First-principles data

| Crystal | System | Method | Remark | Activation free energy at 25 °C (largest rise from the reactants or any earlier minimum) [kJ mol⁻¹] |
|---|---|---|---|---|
| the aqueous cleavage of the Si-O bond of SiF3-OSiH3 (a cluster model of SiO2) by HF2⁻ | 3 further explicit waters, etchant at 1 mol/L, an alternative to the lowest path found, associative path | PBE0-D3(BJ)/SMD//B3LYP-D4 | this method missed its lab check | 25.5 |